First-principles data

compound, space group, method, intensity reflection coefficient at 450 nm [%], intensity reflection coefficient at 550 nm [%], intensity reflection coefficient at 633 nm [%], intensity reflection coefficient at 650 nm [%]
InGa2, #139, r²SCAN, 92, 91, 91, 91
Sr2Au2In3, #12, r²SCAN, 60, 64, 64, 65
Y5CuZn4, #123, r²SCAN, 45, 47, 48, 48
In3Ga4Sn4, Amm2, r²SCAN, 88, 88, 88, 88
Mo15Se19, #167, r²SCAN, 38, 39, 36, 36
Ti2MoGa, #123, r²SCAN, 55, 54, 55, 55
La3Co2Ga3, #12, r²SCAN, 56, 52, 54, 55
Sc2Hf3TiN6, C2/m, r²SCAN, 13, 74, 82, 83